Simulation summary

gaseous SiH2(NEtMe), name: (ethylmethylamido)dihydridosilicon by binary-encounter-Bethe (BEB) theory on G0W0 levels//ωB97X-D3(BJ) (remark: not checked against measurements) => E(σ_max) for electron-impact ionization 68 eV
hydrogenated a-SiCN containing 21 atom % H (Si46N32C26H28 supercell), reaction Si-N + HCl → Si-Cl + H-N of one molecule with one Si-N bond, at one 1.71 Å bond picked for a low transition state and as typical, with the attacked Si bonded to 1 H and 3 N, and the leaving N to 1 H and 2 Si at angles of 92° and 131° to the bond by PBE0-D3(BJ) on r2SCAN+rVV10 geometries (remark: the same calculation in r2SCAN+rVV10 missed its lab check on reaction energies; the glass is a bond-switching model; this glass's gap and easiest reactions may be those of defects; the attacked bond doesn't fully break) => E(product) − E(empty glass) − E(free molecule) -1.29 eV